DFT results

Nb on W's site in free-standing monolayer WSe2 (2H) under 2% biaxial tension; r2SCAN+rVV10 (remark: not checked against measurements); neutral formation energy from bcc Nb and bcc W -1.11 eV
4H-carborundum in P6₃mc, no. 186, Nᵢ, 4H polytype, charge 0, spin 1/2, about Cs symmetry, nucleus: Si with 1 N at 1.71 Å and 3 C at 1.84 to 1.91 Å, 2.52 Å from the atom with the most spin, mean of 2 alike; HSE (remark: the isotropic part lacks core polarization); ²⁹Si Fermi contact term -75.3 MHz; anisotropic ²⁹Si hyperfine constant b (A∥ = a + 2b) -4.43 MHz
β-Si3N4 in P63/m, Pt on Si's site, net spin 0 μB at charge -2 and 1 μB at charge -3; r²SCAN (remark: the spin is unsure; one vibration describes it poorly; such barriers missed their lab check, and real ones can be far lower); classical electron-capture energy barrier from the crossing of the configuration-coordinate curves, initial charge -2 0.43 eV; Marcus activation energy for electron capture by the defect in charge state -2 0.15 eV; Marcus barrier for valence-band hole capture by the -3 charge state 0.74 eV
CCCCO_ads on molybdenum (110); r2SCAN+rVV10//rev-vdW-DF2 (remark: the same calculation in rev-vdW-DF2 missed its lab check); ΔE_f (vs. CH₄(g), H₂O(g), H₂(g)) 4.99 eV
the gas-phase dissociative electron attachment e⁻ + Ru(allyl)Br(CO) → Ru(allyl)(CO)⁻ + Br; r2SCAN-D4//ωB97X-D3(BJ) (remark: not checked against measurements; a ground state's spin is unsure); 0 K thermochemical threshold energy 2.58 eV
amorphous InGaZnO4 of low density (5.24 g/cm³), O atom (bonded to 3 In and 1 Zn; 3.51 Å from the defect) at an O vacancy holding one H (charge -1; as H on metal; the missing O was bonded to 2 In and 1 Ga; nearest metals In at 1.6 Å, In at 2.0 Å, In at 2.9 Å, In at 3.5 Å and Ga at 3.5 Å); r²SCAN (remark: such values missed their lab check; a learned potential made the glass; metals trap two of the electrons, and in HSE06 such forms are almost never as stable as charge +1); ¹⁷O quadrupole coupling constant (C_Q) 1.93 MHz; EFG asymmetry parameter η 0.74
HfO₂(1̄11) (monoclinic phase, bare surface), etch step PF3(g) → F (on 1 Hf) + PF2 (on 2 Hf and 1 O) (PF3 breaking its P-F bond), 1.31 nm² cell; HSE06-D3(BJ)//r2SCAN+rVV10 (remark: not checked against measurements; the path starts from an adduct); ΔE_ads before reaction (negative if bound) -1.38 eV
TiN (titanium mononitride) in Fm3̄m, no. 225, step running along the [010] direction on the (100) facet, unreconstructed, one layer high, from the vicinal (301) surface with terraces 6.3 Å wide; LDA on rescaled PBEsol geometries (remark: rough, as it depends on the slab's thickness; such dipoles came out smaller than the few measured ones); step-edge dipole p_step per unit cell along the step (positive if the work function drops) -0.010 D